Calculated properties

compound  space group  case  theory  remark  electron affinity [eV]  lab value
BAs  -  (110) film, about 14 Å thick  PBEsol  -  4.9  -
SiC  P-6m2, No. 187  sheet, 1 layer  HSE06@PBE  -  2.1  SiC (4H, P63mc): electron affinity 3.2 eV
alpha-NaFeO2-type SrHfN2  -  (11-20) slab, 6.6 Å film  LDA  -  2.0  -
rutile TiO2  -  (100) slab, 11.5 Å film  r2SCAN  -  5.6  TiO2 (rutile, P42/mnm): electron affinity 4 eV
SnSi3  Fmm2  (010) surface, 14.4 Å film, hydrogen-capped  PBE  -  3.9  -
MgZnO2  R-3m, No. 166  (11-20) slab, 7.5 Å film  HSEsol  -  3.6  -
GaAl5N6  P31m, No. 157  (10-10) slab, 9.4 Å film  PBE0@PBE  -  2.4  -
Nb2O5  Pmmn, No. 59  (010) slab, 6.4 Å film  LDA  -  4.4  Nb2O5 (phase not stated): electron affinity 4.33 eV
wurtzite ZnS  -  (11-20) slab, 5.7 Å film  PBEsol  -  3.4  ZnS (phase not stated): electron affinity 3.9 eV (300 K)
In4AlP2As3  I-4m2, No. 119  (100) slab, 6.3 Å film  vdW-DF-cx  -  4.6  -
Hf2Zr2S5Se3  Cm, No. 8  sheet, 1 layer  PBE+D3(BJ)  -  5.2  -
InAl3As4  Cm, No. 8  (010) slab, 6.1 Å film  HSE06@PBE  -  4.7  -
Sc2Te3  R-3m  sheet, 2 layers  PBE+D3(BJ)  -  4.8  -
GaAl3PAs3  R3m, No. 160  (11-20) slab, 10.0 Å film  r2SCAN  -  4.4  -
chalcopyrite CuGaSe2  I-42d, No. 122  (110) slab, 7.9 Å film  LDA  -  4.1  CuGaSe2 (I-42d): electron affinity 4 eV
SnMgO2  -  sheet  r2SCAN  doubtful  2.9  -